DFT results

Q: What does r2SCAN+rVV10 give for 4Hb-TaS2?
A: The ΔE_f is -1.21 eV per atom.
When TaS2 (phase not stated) is measured, the formation enthalpy is -354 kJ/mol (298.15 K).

Task: estimate the r²SCAN result for Zr6Ga2O (space group Fm-3m).
Answer: ΔE_f -0.88 eV per atom

Q: What does r2SCAN+rVV10 give for CsTl4Bi2 (space group P4_2/mnm)?
A: The ΔE_f is -0.15 eV per atom.

Q: What does PBEsol give for ordered Hf0.5Ti2.5C2 (space group C2/m)?
A: The ΔE_f is -0.76 eV per atom.